Task: estimate the GGA-PBEsol result for argon diffusing interstitially in zinc-blende GaAs (path: the lowest for long-range travel, charge 0) (remark: the same calculation in r2SCAN missed its lab check).
Answer: lowest eigenvalue of the saddle-point elastic dipole tensor relative to the orientation-averaged ground state (positive for lattice expansion) -2.0 eV, intermediate principal component of the activation elastic dipole, saddle point minus orientation-averaged ground state (positive if it expands the crystal) -0.7 eV and ΔP_max, largest principal elastic dipole of the transition state after subtracting the orientation-averaged ground-state dipole (positive for dilatation of the crystal) 9.0 eV

Q: What does r2SCAN on HSE06 geometries give for a complex of substitutional zinc on the gallium site and substitutional chlorine on the oxygen site in monoclinic Ga₂O₃ (charge +1, spin 1/2, on the Ga site with 4 O at a mean 1.84 Å and the O site with 3 Ga at a mean 1.91 Å, about C1 symmetry, nucleus: Ga with 4 O at 1.81 to 1.89 Å, 3.26 Å from the atom with the most spin) (remark: the sign means little, as η is near 1)?
A: The e²qQ/h for ⁶⁹Ga is -24.9 MHz.

Q: What does r2SCAN with semicore states give for a Ga atom (bonded to 5 O at 1.82 to 2.04 Å) in amorphous Ga-Zn oxide (Ga:Zn = 5:1) (defect-free, quenched sample 3) (remark: such values missed their lab check; a learned potential made the glass)?
A: The NQCC C_Q for Ga-71 is -16.7 MHz.

Task: estimate the GGA-PBEsol result for the band of the antisymmetric Ti-N stretch of N bonded to two C, Ru and Ti (mixed with the skeletal bend at N bonded to two C, Ru and Ti; one mode per cell) at the reacting site after the step Ti(NMe2)4 → Ti(NMe2)3* + NMe2* on bare Ru(0001) (1.0 nm² cell) (remark: not checked against measurements; the product may have lower forms).
Answer: I_IR per cell (E ⊥ surface) 0.4 km/mol

Task: estimate the r2SCAN molecular dynamics result for the recoil ejection of H from the surface of Si(110), with one H on each top Si atom, then modified (added HF: 4.8 per nm²) (kick along the outward normal to the H atom, which has 1 H-Si bond to the surface and lies 0.05 Å below the highest atom, 1.25 nm² cell at 0 K, one trajectory after a recoil of 4.338 eV).
Answer: potential energy change at 1.93 fs 0.81 eV, potential energy change at 4.21 fs 2.15 eV, potential energy change at 7.24 fs 3.10 eV, potential energy change at 11.22 fs 3.52 eV and potential energy change at 17.9 fs 3.77 eV

Q: What does RPBE//rev-vdW-DF2 give for the reaction Si2H6* → 2 SiH3* on Si-terminated NiSi2(111) precovered with 9.5 Cl per nm² (1.15 nm² cell) (remark: not checked against measurements; the surface itself rearranges; the layer rearranges into a higher form than its reference, and a lower one may exist)?
A: The energy change of the surface reaction, each species adsorbed on its own is 2.65 eV.

Q: What does harmonic transition-state theory on RPBE//rev-vdW-DF2 give for CCHCCH(O)CH₂CH₂CC(ads) → CCCH₂CH₂CH(C)O(ads) + CHC(ads) on Ir(100)?
A: The log10 of the forward rate constant in s⁻¹ at 200 °C is -1.2, the log10 of the forward rate constant in s⁻¹ at 300 °C is 1.3, the log10 of the forward rate constant in s⁻¹ at 400 °C is 3.2 and the log10 of the reverse rate constant in s⁻¹ at 300 °C, per site at unit coverages is -1.9.

Task: estimate the detailed balance with unit sticking on rev-vdW-DF2 result for AlH2(EtCp) adsorbed on Al-terminated Ni2Al3(10-11) (remark: this method missed its lab check on binding energies; an adsorbate's ring lies on the surface, and has nearly left its metal).
Answer: log10 of the desorption rate constant in s⁻¹ at 200 °C -5.6, log10 of the desorption rate constant in s⁻¹ at 300 °C -1.0 and log10 of the desorption rate constant in s⁻¹ at 400 °C 2.2

Task: estimate the r2SCAN-D4//ωB97X-D3(BJ) result for the gas-phase protolysis SiH3N(CH3)2 + CH3C(O)OH → SiH2(N(CH3)2)(OC(CH3)(O)) + H2.
Answer: ΔH of reaction at 298 K -103.2 kJ mol⁻¹

Task: estimate the G0W0 from r2SCAN + r2SCAN relaxation energies result for a silver interstitial in ordered inverse spinel Zn₂SnO₄ (P4₁22) (remark: a lower state may be missing; less sure for a partly filled d or f shell; the host's gap may be too narrow; not converged with the cell's size; not checked against measurements).
Answer: E(+2/+1) - E_VBM 0.78 eV

Task: estimate the HSE06 on r2SCAN geometries result for an In atom (with a share of the trapped electrons; neighbours O at 2.16, 2.30, 2.44, 2.47 and 2.56 Å; nearest metal Zn at 2.69 Å; 1.86 Å from the defect) at an O vacancy holding one H (charge -1; as H on metal; the missing O was bonded to 1 In and 2 Zn; nearest metals Zn at 1.8 Å, In at 1.9 Å, Zn at 1.9 Å, In at 3.1 Å and Ga at 3.5 Å) in amorphous In-Ga-Zn oxide (In:Ga:Zn = 3:1:2) (remark: such values missed their lab check, which had only other elements; a learned potential made the glass; it may ionize in a larger cell; metals trap two of the electrons, and in HSE06 such forms are almost never as stable as charge +1).
Answer: ¹¹⁵In quadrupolar coupling constant C_Q -442 MHz and electric-field-gradient (EFG) asymmetry η 0.21

Task: estimate the r2SCAN+rVV10 result for 180° domain wall on (010) in ferroelectric orthorhombic Pca2_1 Hf₀.₅Zr₀.₅O₂ with Si substituted for Hf at the wall (with the tetragonal pattern reversed and the polar layers in register, which is locally Pbca, cations ordered in planes that alternate along c, at +1% biaxial strain across the polar axis, charge 0, defect at (0, 0, 0) of the non-polar parent's cell, one defect per 53 Å² of wall) (remark: not checked against measurements).
Answer: defect-to-DW binding energy (positive means attraction) -0.033 eV and absolute energy difference between the two domains 0.000 eV

Task: estimate the HSE result for a V_O–H complex near the Si(001)/HfO₂ interface (2.7 Å into the amorphous HfO2 from interface 1, the upper (001) face of Si against HfO2) (remark: one site in one model; the passivant doesn't stay bonded at the defect; its depth differs with its charge).
Answer: net spin polarization N↑ − N↓ in charge state +3 0.00 Bohr magnetons, nearest-neighbor distance of the H atom, to O, charge state +3 0.982 Å and IAO-based partial atomic charge on H at total charge +3 0.38 e

Q: What does r²SCAN give for gadolinium- and titanium-doped Pca2_1 Hf₀.₅Zr₀.₅O₂ with the two dopants on 6.25% and 3.12% of the cation sites respectively and 1.56% of the O sites vacant for charge compensation (stress-free, one quasi-random Zr15Hf14Gd2TiO63 cell, single domain, axis 1 the long one and 3 along the polarization as counted from fluorite) (remark: not checked against measurements; functionals disagree widely)?
A: The e33 is -1.29 C/m2.

Q: What does r2SCAN+rVV10 with HSE06 band edges give for interstitial K in rhombohedral Bi2Te3 (R-3m) (in the growth that favours it most, with chemical potentials relative to the elements of -2.02 eV for K) (remark: a lower state may be missing; not converged with the cell's size; not checked against measurements)?
A: The formation energy (charge +1, Fermi level at VBM) is 0.74 eV and the midgap formation energy is 1.16 eV.

Task: estimate the ωB97X-D3(BJ) result for gaseous NiH2(tmeda) (tmeda: tetramethylethylenediamine).
Answer: electric dipole moment 6.79 D

Q: What does PBEsol + transition-state theory with r2SCAN vibrations give for MoSi₂ (I4/mmm) (0.2 at.% excess Mo) (remark: the same calculation in r2SCAN missed its lab check on diffusion in compounds; may not be converged with the cell's size; a lower path may exist)?
A: The local Arrhenius slope −k_B ∂ln D/∂(1/T) at 300 °C for net-transport, non-tracer D of Si within the basal plane is 1.30 eV, the log10[D_Si (cm² s⁻¹)] for net mass transport, not tracer diffusion, at 100 °C, ⊥ c is -21.5, the log10[D_Si (cm² s⁻¹)] for net mass transport, not tracer diffusion, at 300 °C, ⊥ c is -15.5 and the log10[D_Si (cm² s⁻¹)] for net mass transport, not tracer diffusion, at 400 °C, ⊥ c is -13.8.

Task: estimate the RPBE on r2SCAN geometries result for Si replacing N at the metal-centered coherent twin boundary (cations on the twin plane), (111), in ZrN (Fm3̄m) (remark: not checked against measurements; the reference site may not be converged).
Answer: E_seg at the site nearest the fault plane, negative for binding -0.410 eV

Task: estimate the r2SCAN-D4//ωB97X-D3(BJ) result for the gas-phase protolysis AlH(CH3)2 + HN(CH3)2 → AlH(N(CH3)2)(CH3) + CH4.
Answer: ΔH of reaction at 298 K -105.4 kJ mol⁻¹

Q: What does r²SCAN give for a complex of a substitutional nitrogen impurity and a substitutional carbon impurity in diamond-cubic Ge (Fd3̄m) (at the measured lattice, charge 0, C3v symmetry, local vibrational mode: the 2nd highest of 3, 2-fold degenerate) (remark: the cell may be too small)?
A: The harmonic ¹⁴N → ¹⁵N isotope shift for the defect N atom is -17.4 cm^-1.

Q: What does rev-vdW-DF2//r2SCAN+rVV10 give for the reaction Hf(acac)2* + F* + Hacac(g) → Hf(acac)3* + HF(g) at a top Hf atom (originally bonded to 6 F; already out on the surface, 6.3 Å from its lattice site) on F-terminated m-HfO₂(1̄11) (18.3 F nm⁻²) (in a rebuilt form of the surface, 1.31 nm² cell) (remark: not checked against measurements; crowded by its periodic images; the surface has many rebuilt forms, and lower ones may exist; the surface is metastable, as it has a lower form)?
A: The reaction energy for uptake of the ligand is 0.02 eV.

Q: What does r2SCAN+rVV10 give for Pca2₁ ZrO₂ with 12.5% Al on cation sites, compensated by vacancies on 3.12% of O sites ((111) film at +2% biaxial strain, one quasi-random Zr28Al4O62 cell) (remark: the polar phase is strongly distorted)?
A: The effective coordination of Al atoms is 5.0, the mean bond distance of Al to its bonded neighbours is 1.884 Å, the effective coordination of Zr atoms is 6.3, the mean bond distance of Zr to its bonded neighbours is 2.135 Å, the effective coordination of O atoms is 3.1 and the mean bond distance of O to its bonded neighbours is 2.093 Å.

Task: estimate the PBEsol on HSE06 geometries result for substitutional technetium on the titanium site in rutile (TiO₂) (charge -2, spin 3/2, about Cs symmetry, nucleus: Tc with 6 O at 1.97 to 2.06 Å, part of the defect and with the most spin) (remark: this charge is never the stable one).
Answer: spin-up minus spin-down electron count in the atom's Voronoi cell 1.486 electrons

Task: estimate the transition-state theory on HSE06-D3(BJ)//r2SCAN+rVV10 with a ωB97M-V cluster correction result for the reaction O-H* + ZrCp(NMe2)3 → O-Zr(NMe2)3* + CpH (first ligand exchange) on α-cristobalite SiO₂(101) slab with 4.9 single Si–OH groups per square nanometer of surface (1.63 nm² cell) (remark: r2SCAN+rVV10 missed its lab check on barriers; a barrierless path may exist; a higher saddle may lie on the way).
Answer: base-10 logarithm of the forward reaction rate constant (s⁻¹) from the adsorbed complex at 100 °C 1.0, base-10 logarithm of the forward reaction rate constant (s⁻¹) from the adsorbed complex at 200 °C 3.6, base-10 logarithm of the forward reaction rate constant (s⁻¹) from the adsorbed complex at 300 °C 5.4 and base-10 logarithm of the forward reaction rate constant (s⁻¹) from the adsorbed complex at 400 °C 6.6

Q: What does r2SCAN on HSE06 geometries give for O on C's site next to a vacancy of C in C (Fd-3m) (charge +1, spin 1/2, about Cs symmetry, nucleus: O with 3 C at 1.54 Å, part of the defect, 2.75 Å from the atom with the most spin) (remark: may be spin-contaminated)?
A: The ¹⁷O nuclear quadrupole coupling e²Qq/h is 12.5 MHz and the spin-up minus spin-down electron count in the atom's Voronoi cell is 0.009 electrons.

Task: estimate the r2SCAN+rVV10//rev-vdW-DF2 result for (CH3)2NNH2 adsorbed on Mo(110) precovered with 1.7 C6H6 per nm² (1.75 nm² cell) (remark: the same calculation in rev-vdW-DF2 missed its lab check on clean surfaces; the clean surface's cell may differ in width).
Answer: ΔΔE_ads vs. clean surface (positive = weaker binding) 0.47 eV

Q: What does harmonic transition-state theory on RPBE//rev-vdW-DF2 give for the reaction Rh(cod)(Cp)* + O* → Rh(Cp)* + cyclo[CH(O)CH2CH2CHCHCH2CH2CH]* on Rh(211) precovered with 7.9 O per nm² (1.78 nm² cell, cod: 1,5-cyclooctadiene) (remark: the surface itself rearranges; the layer rearranges into a higher form than its reference, and a lower one may exist; an adsorbate's ring lies on the surface, and has nearly left its metal; the barrier may be too high, as the path starts above the reactants' lowest state; the barrier may be too low, as DFT didn't follow the whole path; DFT didn't follow the whole path; may be too fast, as any rise to the separated fragments isn't counted)?
A: The base-10 logarithm of the per-site forward rate constant in s⁻¹ at 200 °C and unit coverages is 13.0, the base-10 logarithm of the per-site forward rate constant in s⁻¹ at 300 °C and unit coverages is 13.1 and the base-10 logarithm of the per-site forward rate constant in s⁻¹ at 400 °C and unit coverages is 13.1.

Task: estimate the r2SCAN+rVV10 with HSE06 band edges result for interstitial Ni in Al4Sb3As (P-43m) (an ordered alloy) (remark: a lower state may be missing).
Answer: lowest stable charge state 0.00 e

Task: estimate the GGA-PBEsol result for Si at the coincidence boundary between Ru (0001) and TiN (001) (one solute atom per 1.01 nm², matched at 16:11 surface cells, rotated by 4.3°, TiN strained by 3.1% and -0.2%) (remark: the same calculation in r2SCAN missed its lab check; an idealized interface, with no sites tried inside the TiN).
Answer: change in Griffith work of interfacial separation per solute atom (Rice-Wang, negative if embrittling), solute on the ruthenium fracture surface 0.01 eV

Q: What does BEEF-vdW on rev-vdW-DF2 geometries give for an ordered monolayer of the alcohol C12H26O (R-OH → RO* + ½ H2, R = dodecyl) on pristine Ag(111) (3.97 molecules per nm², 2 per cell) (remark: not checked against measurements)?
A: The monolayer formation energy per molecule from the uncoated substrate and the vapor (negative values favorable) is -0.35 eV and the bare-substrate work function is 4.67 eV.

Q: What does ωB97X-D3(BJ) give for the gas-phase formation of TaH₂Br₃ and HBr from TaHBr₄ and H₂ by protonolysis?
A: The new Ta–H bond length in the first product is 1.74 Å, the Mayer bond order between the newly bonded Ta and H atoms in the first product is 0.97, the partial atomic charge (Hirshfeld) on Ta in product 1 is 0.48 e, the H-Br bond length in the second product (bond formed by the reaction) is 1.42 Å and the H-Br Mayer BO (bond formed, product 2) is 0.99.

Task: estimate the LAK on r2SCAN geometries result for an O atom (bonded to 2 In and 3 Zn; 3.83 Å from the defect) at interstitial H (charge -1; as a hydroxyl; nearest metals Zn at 2.3 Å, Zn at 2.3 Å, Zn at 2.6 Å, In at 2.6 Å and In at 2.6 Å) in amorphous In-Zn oxide (In:Zn = 1:5) (remark: such values missed their lab check; a learned potential made the glass; metals trap two of the electrons, and in HSE06 such forms are almost never as stable as charge +1).
Answer: nuclear quadrupole coupling constant C_Q of ¹⁷O 2.11 MHz